Computed values

1. reduced-density amorphous InGaZnO4 (ρ = 5.24 g cm⁻³), O atom (bonded to 1 In, 1 Ga and 1 Zn; to 2 In, 1 Ga and 1 Zn without the defect; 2.93 Å from the defect) at an O vacancy holding one H (charge -1; as H on metal; the missing O was bonded to 2 In and 2 Zn; nearest metals In at 1.5 Å, In at 2.1 Å, Zn at 2.5 Å, Zn at 2.6 Å and Ga at 3.9 Å): HSE06 on r2SCAN geometries (remark: such values missed their lab check; a learned potential made the glass; metals trap two of the electrons, and in HSE06 such forms are almost never as stable as charge +1) quadrupole coupling C_Q of ¹⁷O 3.66 MHz